Calculated properties

PbSrBa$_2$S$_4$ (P2/m, no. 10), cell parameters taken from Ba$_2$SrPbSe$_4$ / HSE06 / calculated band gap 3.14 eV
CrMo3Ru2 (R-3m) / HSE12s / calculated band gap 0.00 eV
GaCuNi (Amm2, no. 38) / rVV10 / calculated band gap 0.00 eV
AlPtSr$_2$ (R3m, no. 160) / r2SCAN+SOC / calculated band gap 0.00 eV